* tetragonal CaNi2Si2 (calcium nickel silicide) in I4/mmm, wavelength: 633, thickness: 10: PBEsol, from the optical spectrum plasma energy of the free electrons 5.43 eV
* orthorhombic PtCuIn3Sn intermetallic in Pmm2, wavelength: 900, thickness: 10: PBEsol, from the optical spectrum plasma energy of the free electrons 6.44 eV